Simulation summary

Within HSE06, InGaAl6Sb8 (space group Cm) (remark: doubtful: it includes the strain energy of another functional's geometry) is found to have a ΔE_mix vs. P3m1 InAl3Sb4 and P3m1 GaAl3Sb4 of -0.347 meV per atom.